Within r²SCAN+rVV10, H2 adsorbed on amorphous WO3 with 4.1 OH per nm² (a model of tungsten's native oxide), carrying the product of O-H* + Mo(MeCp)(CO)2(NO) → O-Mo(CO)2(NO)* + MeCpH (1.46 nm² cell) (remark: includes a rearrangement of the surface; one patch of a glass that a learned potential made; the precursor's own reaction is doubtful) is found to have a d_min(H_molecule–Mo_surface) of 2.02 Å, a (d_ads − d_gas)/d_gas for the molecule's most stretched H-H bond of 6 % and a Q_Bader(adsorbate) of 0.00 e.

Within r²SCAN+rVV10, H2 adsorbed on a full inhibitor layer of ethanol (bound by EtOH + OH* → C2H5O* + H2O; 3.4 per nm²) on amorphous MoO3 with 4.1 × 10¹⁴ OH/cm² (model of Mo native oxide) (1.46 nm² cell) (remark: one patch of a glass that a learned potential made) is found to have a d_min(H_molecule–Mo_surface) of 3.30 Å and a Q_Bader(adsorbate) of 0.00 e.